According to PBEsol ΔSCF on r2SCAN+rVV10 geometries, a Cl atom (bonded to P, and to Hf of the surface; one of 2 alike) of intact adsorbed PCl3 on hydroxylated monoclinic HfO2(-111) surface (2.3 terminal OH/nm², 2.3 bridging OH/nm²) (0.76 nm⁻² coverage) (remark: not checked against measurements; at best metastable, as a reacted form is lower) has a Cl 2p3/2 XPS chemical shift referenced to the Cl atom bonded to P in the free PCl3 molecule of -0.95 eV.

At the DFT-r2SCAN level, an O atom (bonded to 3 Ga; 2.82 Å from the defect) at interstitial H (charge -1; as H on metal; nearest metals Ga at 1.6 Å, Zn at 2.2 Å, Zn at 2.8 Å, Ga at 2.9 Å and Ga at 3.0 Å) in a-GaZnO (Ga:Zn = 5:1) (remark: such values missed their lab check; a learned potential made the glass; usually not the lowest form at this charge) shows a ¹⁷O quadrupolar coupling constant C_Q of 5.80 MHz and a ηQ of 0.10.

At the HSEsol level, a substitutional Ta impurity at the Zr site neighboring a substitutional Y impurity at the Zr site in monoclinic zirconium dioxide (ground-state structure at each charge state q) (remark: the supercell may bias an open shell's anisotropy; not checked against measurements) shows a minimum principal component of the elastic dipole tensor, charge state +1, Fermi level at the valence band maximum (positive for expansion) of 0.4 eV, a middle of the three eigenvalues of the elastic dipole P, charge state q = +1, Fermi level pinned at the VBM, P > 0 for expansion of 2.2 eV and a largest principal value of the elastic dipole tensor in charge state +1 with the Fermi level at the VBM (positive for lattice expansion) of 3.9 eV.

According to rev-vdW-DF2, the elementary step SiH3* → SiH2* + H* on RuSi(110) (CsCl structure, Ru/Si termination) precovered with 14.4 Si nm⁻² (A = 0.97 nm²) (remark: the barrier may be too high, as the path starts above the reactants' lowest state) has a Si-H bond length in the transition state (breaking bond) of 1.79 Å, an imaginary frequency of the transition state (magnitude, rigid slab) of 204 cm⁻¹, a total net Bader charge of the adsorbed species in the TS geometry of -0.32 e and a ZPE correction to Ea,fwd of -0.07 eV.